Simulation summary

compound	space group	case	theory	remark	result
gas-phase CH3CH2I oxidative addition to Rh(Me-amd)(CO)2 (product Rh(Me-amd)(C2H5)I(CO)2)	-	Me-amd: N,N'-dimethylacetamidinate	transition-state theory with Eckart tunneling on r²SCAN-D4//ωB97X-D3(BJ)	the same calculation in ωB97M-V missed its lab check on rates; may be far slower at low pressure; backside and radical paths weren't searched	log10 of the high-pressure-limit rate constant (cm³ molecule⁻¹ s⁻¹) at 100 °C -34.5; log10 of the high-pressure-limit rate constant (cm³ molecule⁻¹ s⁻¹) at 200 °C -30.5; log10 of the high-pressure-limit rate constant (cm³ molecule⁻¹ s⁻¹) at 300 °C -27.9; log10 of the high-pressure-limit rate constant (cm³ molecule⁻¹ s⁻¹) at 400 °C -26.0
indium gallium oxide (amorphous, 1 In per 2 Ga)	-	Ga atom (bonded to 4 O at 1.79 to 1.92 Å), non-defective cell, melt-quench realization 5	r²SCAN with semicore states	such values missed their lab check; a learned potential made the glass	NQCC C_Q for Ga-71 23.1 MHz
an extra Sr atom in amorphous Si2N2O	-	charge +2, mean over cells' lowest sites	DFT (r2SCAN)	a learned potential made the glass; the guest binds to a flaw of the glass in some cells	QTAIM charge of Sr 1.66 e; total magnetisation 0.0 Bohr magnetons
indium zinc oxide (amorphous, 2 In per 1 Zn)	-	O atom (bonded to 2 In and 2 Zn; 3.53 Å from the defect) at interstitial H (charge -1; as a hydroxyl; nearest metals In at 2.2 Å, In at 2.5 Å, Zn at 2.5 Å, In at 2.9 Å and Zn at 3.2 Å)	DFT (r2SCAN)	such values missed their lab check; a learned potential made the glass; it may ionize in a larger cell; metals trap two of the electrons, and in HSE06 such forms are almost never as stable as charge +1	¹⁷O NMR quadrupolar coupling parameter C_Q 3.58 MHz; electric-field-gradient (EFG) asymmetry η 0.43
bare Ru(0001) surface	-	O atom (in CO; bonded to C) of the adsorbed product of the step W(CO)6 → W(CO)5* + CO*, coverage 0.99 × 10¹⁴ cm⁻²	PBEsol ΔSCF on r²SCAN+rVV10 geometries	its lab check passed, but had no case like this; the product may have lower forms	O 1s core-level binding energy relative to EF (calibrated against one experimental peak) 531.76 eV
amorphous InGaZnO4 with a surface OH density of 6.9 nm⁻²	-	Al atom (in AlCl; bonded to Cl, and to 3 O of the surface) of the adsorbed product of the step O-H* + O-AlMeCl* → (O)2AlCl* + CH4 (earlier: AlMe2Cl monomer binds at O-H and loses Me as CH4), coverage 0.86 × 10¹⁴ cm⁻²	PBEsol ΔSCF on r²SCAN+rVV10 geometries	not checked against measurements; one small patch, and a learned potential made the glass; the surface is metastable, as it has a lower form; the product may have lower forms	ΔBE(Al 2p3/2) vs. Al bonded to 2 C and Cl in AlMe2Cl(g) -2.13 eV
wurtzite AlN	P63mc	B on Al's site next to Ge on Al's site, charge 0, spin 1/2, about C1 symmetry, nucleus: Al with 4 N at 1.88 to 1.89 Å, 3.18 Å from the atom with the most spin	hybrid DFT (HSE06)	this charge is never the stable one	²⁷Al quadrupolar coupling constant 1.56 MHz; EFG asymmetry (Vxx − Vyy)/Vzz 0.84; spin-up minus spin-down electron count in the atom's Voronoi cell 0.009 electrons; integrated s spin density inside the atomic PAW sphere 0.002 electrons; PAW-sphere p spin population of the atom 0.003 electrons; atomic d spin population ρd (PAW sphere) 0.001 electrons
H2* → 2 H* on cobalt/silicon-terminated CoSi(100) precovered with 8.5 chlorine atoms per square nanometre	-	1.17 nm² surface supercell	rev-vdW-DF2	not checked against measurements; the surface itself rearranges	reaction energy for separately adsorbed reactants and products -0.08 eV
amorphous oxide with a metal composition of In:Ga:Zn = 3:2:1	-	In atom (bonded to 5 O; 3.85 Å from the defect) at an O vacancy holding one H (charge +1; as H on metal; the missing O was bonded to 1 In and 2 Ga; nearest metals Ga at 1.7 Å, Ga at 2.1 Å, In at 2.5 Å, Ga at 3.0 Å and Zn at 3.6 Å)	DFT (r2SCAN)	not checked against measurements; a learned potential made the glass; without the cell's charged background, about 0.2 eV higher per unit of positive charge; with the core hole its sign may differ	initial-state contribution to the In 1s binding energy shift from the average over In atoms in the defect-free film -0.30 eV; initial-state chemical shift of the In 1s XPS binding energy from the same atom's defect-free value -0.18 eV
monoclinic HfO2	P21/c	Si on Hf's site next to Zr on Hf's site, charge -1, C1 symmetry, local vibrational mode: the highest of 2, mainly a stretch of O-Si	RPBE at r²SCAN's lattice	its lab check passed, but had no case like this	vibrational frequency in the harmonic approximation 838 1/cm
Ba-doped antipolar orthorhombic Pbca ZrO2 with 6.25% Ba on the cation sites and 3.12% charge-compensating O vacancies on the O sites	-	epitaxially strained to the (111) plane of the polar phase at -2% biaxial strain, in its own lowest-energy orientation, single Zr30Ba2O62 SQS	HSE06 on r²SCAN+rVV10 geometries	not checked against measurements	total energy relative to the ferroelectric orthorhombic (Pca2_1) film -30.1 meV per formula unit
Re at the Σ5 (001) twist grain boundary in fcc Rh	-	one solute atom per 0.72 nm²	DFT-PBEsol	only its sign in r2SCAN was checked against measurements	Rice-Wang change in work of separation per solute atom, solute at its most stable site on either fracture surface (negative if embrittling) -0.15 eV
BN	F-43m	Si on B's site next to Si on B's site, charge +1, spin 1/2, about C2v symmetry, nucleus: N with 2 B at 1.52 Å and 2 Si at 1.71 Å, 1.71 Å from the atom with the most spin	r²SCAN on HSE06 geometries	in a test radical the isotropic part was over 25% off the all-electron value	¹⁴N isotropic hyperfine coupling constant 42.2 MHz; ¹⁴N anisotropic hyperfine constant b (A∥ = a + 2b) 4.41 MHz
2H-molybdenum(IV) sulfide	P63/mmc	Nb incorporated on the Mo sublattice next to Cl incorporated on the S sublattice (Nb_Mo–Cl_S), 2H polytype, at the measured lattice, charge 0, atom: Cl with 2 Mo at 2.47 Å, 1 Nb at 2.50 Å and 5 S at 3.17 to 3.19 Å, part of the defect	PBEsol ΔSCF on r²SCAN geometries	such values missed their lab check, which had only other elements	Cl 2p core-level binding energy shift relative to substitutional Cl on the S site in charge state +1 -0.49 eV
zinc-blende gallium(III) phosphide	-	O incorporated on the P sublattice next to Cd incorporated on the Ga sublattice (O_P–Cd_Ga), charge -1, spin 1/2, about C3v symmetry, nucleus: Ga with 4 P at 2.36 to 2.37 Å, 3.99 Å from the atom with the most spin, mean of 3 alike	hybrid DFT (HSE06)	this charge is never the stable one; probably depends on the cell's size	spin-up minus spin-down electron count in the atom's Voronoi cell 0.007 electrons; integrated s spin density inside the atomic PAW sphere 0.002 electrons; PAW-sphere p spin population of the atom 0.002 electrons; atomic d spin population ρd (PAW sphere) 0.002 electrons
amorphous In-Ga oxide (In:Ga = 1:5)	-	O atom (bonded to 3 Ga at 1.85 to 1.91 Å), defect-free, quenched sample 4	r²SCAN with semicore states	such values missed their lab check; a learned potential made the glass	¹⁷O NMR quadrupolar coupling parameter C_Q 5.33 MHz
amorphous Al2O3 with 7.2 OH per nm²	-	C atom (bonded to 3 H and N; one of 8 alike) of intact adsorbed Zr(NMe2)4, coverage 0.45 per nm²	r²SCAN+rVV10	one small patch, and a learned potential made the glass; the surface is metastable, as it has a lower form; at best metastable, as a reacted form is lower	C-H bond length (min) 1.09 Å; length of the longest carbon–hydrogen bond 1.10 Å; C-N bond distance 1.47 Å; z coordinate relative to the highest non-hydrogen atom of the slab without adsorbate 0.5 Å
CoAl (cobalt monoaluminide)	Pm-3m	sheared along [11-1] on (123), cell otherwise free to relax	DFT (r2SCAN)	-	small-strain shear modulus 125 GPa
Si–Si bond rupture in aqueous medium with HF2⁻ as the etching species (silicon represented by the cluster SiH2(SiH3)–SiH3)	-	extra explicit waters: 2, etchant: 1 M, mechanism: associative	r²SCAN-D4/SMD//B3LYP-D4	this method missed its lab check	ΔGRC relative to isolated reactants (T = 25 °C) 28.5 kJ mol⁻¹; ΔG_TS1 relative to the sum of the isolated reactants (Si–F bond making, T = 25 °C) 69.9 kJ mol⁻¹; free energy of intermediate 1 (adduct) at 25 °C with respect to the separated reactants 64.0 kJ mol⁻¹; Gibbs energy of the 2nd intermediate with respect to the infinitely separated reactants at 25 °C (bond ruptured, new group attached to the centre) 97.8 kJ mol⁻¹; ΔG of TS3 vs. separated reactants (Si-O bond forming, 2 H transfers, 25 °C) 97.7 kJ mol⁻¹; ΔG of the product complex vs. separated reactants (25 °C) -53.6 kJ mol⁻¹
elementary step O2* → 2O* on Ir(211) in the presence of 1.8 CH2CHCH2* per nm²	-	1.09 nm² surface supercell	RPBE//rev-vdW-DF2	no saddle was found on the path; the clean surface's value is doubtful	difference in the proposed energy profile's maximum, precovered minus clean surface, with the gas phase as energy zero 0.06 eV
the reaction TiCl4* → TiCl3* + Cl* on Si/Ti-terminated Ti5Si3(0001)	-	-	harmonic transition-state theory on r²SCAN+rVV10//rev-vdW-DF2	the same calculation in rev-vdW-DF2 missed its lab check on barriers; run without spin, with rev-vdW-DF2's change with spin added; the program warned about an electronic state; it probably has a faster way to split	log10 of the forward rate constant in s⁻¹ at 200 °C 11.6; log10 of the forward rate constant in s⁻¹ at 300 °C 11.8; log10 of the forward rate constant in s⁻¹ at 400 °C 11.9; lg(k_rev/s⁻¹) at 300 °C, site-normalised, unit coverages -8.9; base-10 logarithm of the reactive sticking coefficient at 300 °C 0.0
adsorbate-free InP(110)	-	etch step *PH2 + *PH → *P + PH3(g) (PH3 forming from PH2 and a neighbouring PH; once the site has reacted with 3 HF), surface unit cell of 1.47 nm²	HSE06-D3(BJ)//r²SCAN+rVV10	not checked against measurements; other bonds change too; the initial surface may have a lower form; the reference surface relaxed to a lower form	reaction energy to the separated products, at the best site found 1.51 eV
Ta2Si (ditantalum silicide)	I4/mcm	free-standing [110] NW (diameter 0.48 nm), 10 atoms per unit cell, composition Ta6Si4	DFT (r2SCAN)	not checked against measurements; magnetic here, unlike the bulk, perhaps spuriously	energy per atom relative to the bulk crystal at 0 K (excess atoms referenced to diamond-structure Si) 2.156 eV/atom; surface energy per nominal area at 0 K (excess atoms referenced to diamond-cubic Si) 2.60 J/m^2
gaseous RhH(SiCl3)Cl3	-	-	ωB97X-D3(BJ)	a species has a lower, rearranged form	net dipole moment 4.90 D
amorphous oxide with a metal composition of In:Ga:Zn = 2:1:2	-	metal with a share of the trapped electrons at an O vacancy (charge 0)	HSE06 on r²SCAN geometries	such values missed their lab check, which had only other elements; a learned potential made the glass; some sites may ionize in a larger cell	mean magnitude of the ¹¹⁵In quadrupolar coupling constant C_Q over the 5 sites coordinated by 5 O 159 MHz
Mo(CO)6 adsorbed at a hydroxylated wurtzite ZnO(0001) surface bearing 5.6 OH in bridging sites per nm²	-	adsorbed as the whole molecule, 0.92 per square nanometre	r²SCAN+rVV10	the slab has an unscreened polarization field; a bond of the surface opens	adsorbate net charge from Bader analysis -0.31 e; ΔE_vac on adsorption 2.16 eV
gallium zinc oxide (amorphous, 1 Ga per 5 Zn)	-	Zn atom (bonded to 4 O; 3.09 Å from the defect) at interstitial H (charge -1; as a hydroxyl; nearest metals Zn at 2.4 Å, Ga at 2.4 Å, Zn at 2.5 Å, Zn at 2.7 Å and Zn at 2.7 Å)	LAK on r²SCAN geometries	such values missed their lab check; a learned potential made the glass; metals trap two of the electrons, and in HSE06 such forms are almost never as stable as charge +1; includes a lasting rearrangement of the glass	C_Q(⁶⁷Zn) 25.5 MHz
HfSiO4 in the amorphous state	-	reaction Si-O + HCl → Si-Cl + H-O of one molecule with one Si-O bond, at one 1.61 Å bond chosen for a low-energy saddle point, where the Si under attack has 4 O neighbours and the leaving O has 1 Si and 1 Hf, its other bond lying at 109° to this one	rev-vdW-DF2 on r²SCAN+rVV10 geometries	the same calculation in r2SCAN+rVV10 missed its lab check on reaction energies; a learned potential made the glass; other bonds change too; the search is unsure in glasses with a metal; the molecule splits at another bond first; the attacked bond doesn't fully break	energy of the product minus that of the free molecule plus the empty glass 0.15 eV
a Ge dangling bond (backed by two Si and one Ge) with N in place of the Ge near the interface of SiO2 on relaxed Si0.25Ge0.75(001)	-	0.9 Å into the Si0.25Ge0.75 from interface 1	DFT (r2SCAN)	one site in one model; shallow levels aren't counted	stable charge state for EF from EV to EC in Si0.25Ge0.75 0.00 e
bimolecular oxidative-addition reaction between Co(CH2CHCH2)(CO)2(g) and HI(g) producing CoH(CH2CHCH2)I(CO)2(g)	-	-	ωB97M-V//ωB97X-D3(BJ)	-	Eckart tunneling correction factor for the highest transition state at 100 °C 1; Eckart tunneling correction factor for the highest transition state at 200 °C 1; Eckart tunneling correction factor for the highest transition state at 300 °C 1; Eckart tunneling correction factor for the highest transition state at 400 °C 1
bare diamond(100), with symmetric dimers (2×1)	-	Cl atom (bonded to C of the surface) of reacted BCl3 (split into BCl2 (on C) and Cl (on C)), coverage 0.99 per nm²	PBEsol ΔSCF on r²SCAN+rVV10 geometries	not checked against measurements; other products may be lower	Cl 2p3/2 core-electron binding energy shift (ΔCEBE) relative to Cl bound to B in an isolated BCl3 molecule -1.71 eV
ZnF2(110) slab	-	ligand transfer F* + BBr3 → Br* + BFBr2, which hands Br to a top Zn atom (originally bonded to 5 F), surface unit cell of 1.65 nm²	ωB97M-V//r²SCAN+rVV10	not checked against measurements	ΔE_ads before reaction (negative if bound) -1.52 eV; reaction energy with products still adsorbed, relative to the separated reactants -1.32 eV; ΔE_rxn (separated reactants → separated products, lowest-energy surface configuration found) -1.16 eV